compound, symmetry, theory, elastic constant C13 [GPa], elastic constant C33 [GPa], elastic constant C44 [GPa], Poisson's ratio (Hill average), longitudinal speed of sound in a polycrystal [km/s], transverse speed of sound in a polycrystal [km/s]
FrLuS2, "P6_3/mmc, #194", DFT (PBEsol), 26.35, 100.9, 26.59, 0.248, 3.504, 2.028
Sr2H3Br, "P-3m1, #164", BLYP, 13.11, 58.83, 17.16, 0.270, 3.846, 2.160